{"formula": "titanium disilicide", "sg": "P3₂12", "case": "Pb_Si, 1 in 18", "xc": "r2SCAN meta-GGA", "lattice parameter a [Å]": 4.768, "lattice parameter c [Å]": 6.628, "mean distance between the dopant and its 10 nearest neighbours [Å]": 2.798, "lattice volume change on a per-atom basis [%]": 3.761}
{"formula": "zinc-blende magnesium selenide", "sg": "F4̄3m", "case": "Te_Mg, 1 in 27", "xc": "r2SCAN+D3(BJ)", "remark": "doubtful: it includes the strain energy of another functional's geometry", "substitution energy [eV]": 4.49}
{"formula": "Sc6As5Se", "sg": "C2/m", "xc": "DFT (PBEsol)", "lattice parameter a [Å]": 6.624, "lattice parameter b [Å]": 11.47, "lattice parameter c [Å]": 6.625, "density ρ [g/cm³]": 5.062, "mean NN distance [Å]": 2.684, "conventional unit-cell parameter β [deg]": 109.5}
{"formula": "BaAg2F8", "sg": "I422", "xc": "HSE06 hybrid DFT", "lattice parameter a [Å]": 5.828, "lattice parameter c [Å]": 11.96}
{"formula": "TiCo₄Ge₆", "sg": "I4̄2m", "case": "(001)-oriented surface, 12.7 Å film", "xc": "HSE06 hybrid DFT", "density of states within about 0.2 eV of the Fermi energy [states/eV per atom]": 0.369}
{"formula": "TiTa2Mo5", "sg": "I4/mmm", "case": "neutral Mo vacancy (next to 8 Mo), 32-atom cell", "xc": "HSE06 hybrid DFT", "density of states within about 0.4 eV of the Fermi energy [states/eV per atom]": 0.715}
{"formula": "InHS", "sg": "P1̄", "case": "V_H⁰, 24-atom cell", "xc": "DD-r2SCANH", "remark": "doubtful: differences from other cells or methods may come from unequal k-meshes, smearings or other settings", "highest spin moment of any atom [μB]": 0.372}
{"formula": "LaCoGe", "sg": "P4/nmm", "case": "Geᵢ⁰, 24-atom cell", "xc": "DFT (PBEsol)", "density of states within about 0.4 eV of the Fermi energy [states/eV per atom]": 0.811, "spin polarization ratio near the Fermi energy [%]": 0.35, "net spin magnetization integrated over the cell [μB]": 2.678, "highest spin moment of any atom [μB]": 0.649}
{"formula": "FeNi6", "sg": "I4/mmm", "xc": "DFT (PBEsol)", "minimum optical phonon frequency ω_min at the Γ point (imaginary modes negative) [1/cm]": 101.9}
{"formula": "Ni₂Cu₂AlIn₂", "sg": "Amm2", "xc": "r2SCAN meta-GGA", "avg. distance from In to its 14 NNs [Å]": 2.837}
{"formula": "InGa5TeS5", "sg": "Cm", "xc": "rMS-RPBEl", "calculated band gap Eg [eV]": 1.57}
{"formula": "Co₂AgAl₂", "sg": "R3m", "xc": "WC", "density of states within about 0.4 eV of the Fermi energy [states/eV per atom]": 0.892, "spin polarization ratio near the Fermi energy [%]": -43.00, "highest spin moment of any atom [μB]": 1.229}
{"formula": "Zr₂RuPd", "sg": "P4/mmm", "xc": "r2SCAN meta-GGA", "atomic volume [Å3/atom]": 17.9}
{"formula": "La₂Ru₃RhGe₄", "sg": "P4̄m2", "xc": "HSE06 hybrid DFT", "density of states within about 0.4 eV of the Fermi energy [states/eV per atom]": 0.333}
{"formula": "Al₄Hf₂ZrC₆", "sg": "R3m", "case": "B_C (site 2 of 6), 1 in 24", "xc": "DFT (PBEsol)", "density of states within about 0.4 eV of the Fermi energy [states/eV per atom]": 0.144}
{"formula": "La₅Ru₂Ga", "sg": "Fmmm", "case": "Zn_Ga, 1 in 4", "xc": "rev-vdW-DF2", "density of states within about 0.4 eV of the Fermi energy [states/eV per atom]": 0.880}
{"formula": "Ba2InGaO5", "sg": "Cm", "xc": "WC", "remark": "doubtful: it includes the strain energy of another functional's geometry", "ΔE_mix vs. C2/m Ba₂In₂O₅ and C2/m Ba₂Ga₂O₅ [meV per atom]": 17.33}
{"formula": "La4GaSb", "sg": "C2/c", "case": "(100) surface, 12.3 Å film", "xc": "rev-vdW-DF2", "density of states within about 0.2 eV of the Fermi energy [states/eV per atom]": 1.311}
{"formula": "Sr2InNbO6", "sg": "P21/c", "case": "(010) surface, 5.8 Å film", "xc": "DFT (PBEsol)", "valence band maximum below the vacuum level [eV]": 4.96}
{"formula": "ZrIrRhIn", "sg": "I-4m2", "xc": "BEEF-vdW", "density of states within about 0.4 eV of the Fermi energy [states/eV per atom]": 0.336}
{"formula": "In₃GaP₂Sb₂", "sg": "Pm", "case": "V_P⁰ (next to 2 Ga and 2 In), 32-atom cell", "xc": "r2SCAN meta-GGA", "mean outward NN displacement Δr around the defect [Å]": -0.538, "maximum displacement of a host atom from its unrelaxed position [Å]": 2.593}
{"formula": "ZrOsFeSn", "sg": "P4̄3m", "xc": "DFT (PBEsol)", "calculated band gap Eg [eV]": 0.00}
{"formula": "SrMg₂InGe", "sg": "I4mm", "case": "Mg_In⁰, 25-atom cell, from the pure elements", "xc": "optB88-vdW", "remark": "doubtful: it includes the strain energy of another functional's geometry", "formation energy E_f [eV]": 0.61}
{"formula": "MgVO3", "sg": "Cmcm", "case": "(010) surface, 10.1 Å film", "xc": "r2SCAN+rVV10", "highest spin moment of any atom [μB]": 0.801}